We ran HSE06 ΔSCF on r²SCAN+rVV10 geometries on a surface Zr atom (bonded to 6 O, and to N of the adsorbate; 0.8 Å below the adsorbate-free surface's top heavy atom; one of 2 alike) beside intact adsorbed Zr(NEtMe)4 on bare ($\bar{1}$11) surface of monoclinic ZrO$_2$ (coverage = 0.75/nm2) (remark: its lab check passed, but had no case like this; its calibration, in a metal, may not carry over; less sure for a transition metal in a compound) and found that its core-level Zr 3d5/2 binding energy (from the vacuum level of the adsorbate-free surface, calibrated to one measured line) is 186.46 eV.